Simulation summary

Formula & Space group & Method & Atomic volume [Å³/atom] \\
\hline
Ta₈Co₃Si & P422 & r²SCAN & 15.5 \\